DFT results

| Formula | Symmetry | Case | Theory | Remark | Result |
|---|---|---|---|---|---|
| In₃Al₂NP₄ | Cm | neutral aluminum vacancy (V_Al) (next to 1 N), 30-site supercell | r2SCAN+D3(BJ) | - | computed largest gap near EF 0.684 eV; computed HOMO-LUMO energy gap ΔEHL 0.000 eV |
| vanadium silver telluride (V₄AgTe₈) | I4̄m2 | selenium incorporated on the tellurium sublattice (Se_Te) (4-fold site), 1/16 substitution | GGA-PBEsol | - | lattice constant a 7.652 Å; c-axis length 10.86 Å; mean dopant–neighbour distance over the 4 closest atoms 2.606 Å; relative change in mean atomic volume -1.516 % |
| NbMo₃S₄Se₄ | Pmm2 | - | GFN1-xTB (tight binding) | doubtful: it relaxed to a cell whose proportions differ from the given one's by over 8% | density of states N(E) averaged over approximately EF ± 0.4 eV 0.394 states/eV per atom |
| tungsten cobalt germanide (WCoGe) | P6̄2m | - | HSE12s | - | density of states N(E) averaged over approximately EF ± 0.2 eV 0.483 states/eV per atom; spin polarization near the Fermi level -15.81 %; highest spin magnetic moment among all atomic sites 1.846 Bohr magnetons |
| Zr-Ru-Pd compound Zr₂RuPd | P4/mmm | (110) face, thickness t = 6.8 Å | GGA-PBEsol | - | workfunction 4.05 eV |
| VCo2Ga3 | P4/mmm | - | GGA-PBEsol | - | compression modulus 185 GPa |
| CsCu₂Cl₂I | P2₁/m | neutral interstitial chlorine (Clᵢ), 24-site supercell | r2SCAN+D3(BJ) | - | net spin magnetic moment per cell 1 Bohr magnetons; highest spin magnetic moment among all atomic sites 0.190 Bohr magnetons |
| Hf₂AlN MAX phase | - | neutral hydrogen at an interstitial site (Hᵢ), 32-site supercell | HSE06 | - | density of states N(E) averaged over approximately EF ± 0.4 eV 0.280 states/eV per atom |